DFT results

HfZrO4 (Pc), Al migration by the interstitial mechanism, an ordered alloy, path: the lowest for long-range travel along one line, charge +3 by r²SCAN (remark: a rival form or path lies close; not checked against measurements) → migration barrier at a hydrostatic volumetric strain of -1.5% 2.315 eV, migration barrier at a hydrostatic volumetric strain of +1.5% 2.440 eV, hopping barrier for (001) biaxial strain of -2% 2.168 eV, hopping barrier for (001) biaxial strain of +2% 2.647 eV, hopping barrier at ε = -1% under uniaxial stress σ ∥ [100] 2.339 eV, hopping barrier at ε = +1% under uniaxial stress σ ∥ [100] 2.432 eV
cubic scandium oxide (Ia-3), C interstitial migration, path: the lowest for long-range travel, charge +4 by r²SCAN (remark: a rival form or path lies close; not checked against measurements) → migration barrier at a hydrostatic volumetric strain of -1.5% 1.919 eV, migration barrier at a hydrostatic volumetric strain of +1.5% 1.956 eV, diffusion barrier with -2% equibiaxial strain applied in the (001) plane (most favourable orientation) 1.780 eV, diffusion barrier with +2% equibiaxial strain applied in the (001) plane (most favourable orientation) 1.757 eV, E_m under [110] uniaxial stress at -1% strain (most favourable orientation) 1.888 eV, E_m under [110] uniaxial stress at +1% strain (most favourable orientation) 1.934 eV